| Formula | Symmetry | System | Theory | Remark | Substitution energy [eV] |
|---|---|---|---|---|---|
| Zn4S3Te | R3m | Cl substituting for Te (site 2 of 2), 1 in 6 | SevenNet-l3i5 (machine-learned potential) | - | -0.99 |
| Fe₂Pt₉Au intermetallic | P4/mmm | Pd_Pt (site 3 of 4), 1 in 36 | r²SCAN | - | 0.11 |
| Fr₂Na₃I₅ (francium sodium iodide) | C2/m | Ag_Na (6-fold site), 1 in 9 | r2SCAN+D3(BJ) | doubtful: it includes the strain energy of another functional's geometry | 2.74 |
| Au₃Cu intermetallic | Pm-3m | vanadium-for-Au substitution, 1 in 24 | r2SCAN+rVV10 | doubtful: it includes the strain energy of another functional's geometry | 0.06 |
| Ga₇P₃As₄ | R3 | Cd_Ga (site 3 of 3), 1 in 14 | PBEsol+D3(BJ) | - | 1.43 |
| Ge4SSe3 | Pm | Cl substituting for S (site 1 of 2), 1 in 4 | MACE-MPA-0 (machine-learned potential) | doubtful: it includes the strain energy of another functional's geometry | -0.07 |
| Ba2MgGa4Al3 | C222 | Ge substituting for Ga (site 3 of 3), 1 in 12 | HSE06 | - | -0.25 |
| NbS (niobium monosulfide) | P-3m1 | Co_Nb, 1 in 18 | MACE-MPA-0 (machine-learned potential) | - | 1.15 |